Compound & Case & Functional & Remark & Gallium-71 quadrupolar coupling C_Q [MHz] & Asymmetry parameter of the nuclear quadrupole interaction \\
\hline
a-Ga-Zn-O (cation ratio Ga:Zn = 5:1) & Ga atom (bonded to 4 O; 2.03 Å from the defect) at an O vacancy (charge +2; the missing O was bonded to 3 Ga; nearest metals Ga at 2.0 Å, Ga at 2.2 Å, Ga at 2.2 Å, Ga at 3.1 Å and Ga at 3.6 Å) & r2SCAN & such values missed their lab check; a learned potential made the glass & 22.0 & 0.64 \\